DFT results

Zn3Be3SSe5 (P3m1) was studied in PET-OMAD-S (machine-learned potential), where its formation energy from the elements equals -0.73 eV/atom.
Within DFT-PBE, ZnMnSe2 (P-6m2) is found to have a formation energy from the elements of -0.44 eV/atom.
Ba2NdPaO6 (Fm-3m) was studied in DFT-PBEsol, where its formation energy from the elements equals -3.28 eV/atom.
Within DFT-PBE, ordered Hf0.25Zr0.5Ti0.25O2 (C222) (remark: doubtful: it includes the strain energy of another functional's geometry) is found to have a formation energy from the elements of -3.36 eV/atom.
ordered InP0.8Sb0.1As0.1 (Pm) was studied in PBE+D3 (remark: doubtful: it includes the strain energy of another functional's geometry), where its formation energy from the elements equals -0.21 eV/atom.
Within DFT-PBEsol, YbMn2SbBi (P3m1) is found to have a formation energy from the elements of -0.14 eV/atom.
AlB6As7 (Fmm2) was studied in r²SCAN+rVV10 (remark: doubtful: it includes the strain energy of another functional's geometry), where its formation energy from the elements equals 0.34 eV/atom.
Within DFT-PBE, In3PAs2 (P3m1) is found to have a formation energy from the elements of -0.24 eV/atom.